First-principles data

At the r²SCAN+rVV10 with HSE06 band edges level, Sb on Ge's site in beta-GeS2 (space group P21/c) (site 4e at 0.34 0.5 0.7) shows a ZPL (e⁻ capture at q = +1) of 1.88 eV, a relaxation energy E_rel (electron capture, initial charge +1) of 0.68 eV, an avg. phonon energy (e⁻ capture at q = +1) of 37 meV, a lower bound on the Huang–Rhys factor S for electron capture in charge state +1 of 18.3, a classical barrier for nonradiative electron capture in the +1 charge state of 0.52 eV and a peak photon energy emitted if electron capture by the +1 charge state is radiative of 1.20 eV.

At the r²SCAN with HSE06 band edges level, a H interstitial (H_i) in La2YRhO6 (space group P21/c, #14) (remark: further charges may be stable) shows a zero-phonon energy for hole capture at a centre of charge -1 of 2.21 eV, a lattice reorganization energy λ (h⁺ capture, initial q = -1) of 1.42 eV, a vertical emission energy for radiative hole capture by the -1 state of 0.79 eV and an emission bandwidth at 300 K for hole capture by a center of charge -1 of 0.70 eV.

According to r²SCAN with HSE06 band edges, Ru vacancy in TaRuSb (space group F-43m) has a (2+/+) CTL above the VBM of 1.27 eV, a (2+/+) CTL below the CBM of 0.02 eV, a (+/0) CTL above the VBM of 1.29 eV and a (+/0) CTL below the CBM of 0.01 eV.

At the HSE level, Zr-site Sc (ScZr) in ZrP2O7 (space group Pnnm, #58) (remark: further charges may be stable; The perfect crystal gains by a distortion that a defect or a carrier set off in another calculation, so it is probably unstable at 0 K, and these numbers are for the undistorted form) shows a (0/-) CTL above the VBM of 0.65 eV and a (0/-) CTL below the CBM of 5.42 eV.

According to r²SCAN, LaAg2In(110) surface (space group Fm-3m, #225) (top layer LaAg2In, then LaAg2In) has a work function Φ of 3.4 eV.

At the r²SCAN with HSE06 band edges level, a Rh-site vacancy (VRh) in BaRh2Ge4S6 (space group Pbca, #61) (in the growth environment that most promotes this defect) shows a formation energy ΔE_f with the Fermi level at the center of the bandgap of 2.40 eV.

According to r²SCAN+U, MgNiO2(001) surface (space group P4/mmm, #123) (top layer NiO, then MgO, from the bulk band edges) has a CBM depth below vacuum of 2.1 eV.

According to r²SCAN+rVV10, AgMg2InSe4(001) surface (space group Cm, #8) (top layer Mg, then Se and, on the other side, top layer Ag, then Se) has a mean surface excess energy per unit area of 0.52 J m⁻² and an isotropic part of the mean tensile surface stress of 0.3 N/m.